Calculated properties

Task: estimate the rigid-ion Morse (force field) result for ScAlO3 [C2/m] (remark: without LO-TO splitting).
Answer: highest Γ-point phonon frequency 867 1/cm

Task: estimate the PBEsol result for the (100) surface of TiW2 [Fmmm] (t_film = 6.3 Å).
Answer: work function φ 3.97 eV